Formula	Case	Theory	Remark	Result
aluminum nitride AlN	Al vacancy defect (VAl), total magnetization (μB): 3 for q = 0, 2 for q = -1	r2SCAN + one-dimensional multiphonon theory with HSE06 coupling	from an extrapolated curve; other routes probably dominate; such values missed their lab check badly, and real capture can be far faster	direct multiphonon capture cross-section at 300 K (hole capture at charge -1) 2.3e-17 cm²
otherwise clean 1 ML Ge/Si(001)-(2×1)	reaction SiHCl2* → SiHCl* + Cl* (decomposition of an adsorbed fragment; the group's Cl moves to a surface Ge atom that is three or more bonds from its site, and its Si atom bonds to a surface Ge atom that is two bonds from its site) at the two atoms of one dimer (Ge-SiHCl2 and Ge-H), in-plane supercell area 2.36 nm²	HSE06-D3(BJ)//r2SCAN+rVV10	not checked against measurements	reaction energy (to the product, at the best site found) -0.13 eV
reaction MoCp(CO)2* → MoCp(CO)* + CO* on Mo(321)	-	harmonic transition-state theory on optB88-vdW//rev-vdW-DF2	the same calculation in rev-vdW-DF2 missed its lab check on barriers; the saddle has no imaginary mode on a rigid slab	log10 of the forward rate constant in s⁻¹ (200 °C) 10.4; log10 of the forward rate constant in s⁻¹ (300 °C) 10.8; log10 of the forward rate constant in s⁻¹ (400 °C) 11.1; log10 of the backward rate constant in s⁻¹ (300 °C, per site at unit coverages) 7.1
H-covered Si(110) with one adatom bound to each topmost Si	etch step (*Si)(*SiH)2SiH + H2O(g) → (*SiH)2SiH(OH) + *SiH (H2O breaking the Si-Si back bond), A_cell = 1.25 nm²	RPBE//r2SCAN+rVV10	not checked against measurements	adsorption energy before reaction (negative if bound) 0.05 eV; reaction energy (from the separated reactants to the product) 0.17 eV